At the LDA level, C6Cl2N2S4 (space group P21/c) shows a CBM effective mass of 1.62 m0.
According to PBEsol, Pr2O2S (space group P-3m1) has a volume of 17.5 Å³/atom.
At the MACE-MPA-0 (machine-learned potential) level, Cd5 Hg3 Se6 Te2 (space group R3m) (+0.75% axial strain in the [1-100] direction) shows an elastic strain energy of 0.212 meV per atom and a longitudinal stress in uniaxial tension (+) or compression (−) of 0.283 GPa.
At the HSE06 level, Ca1 Co1 In1 (space group Pnma) (at 1.5 GPa) shows a calculated energy band gap of 0.00 eV.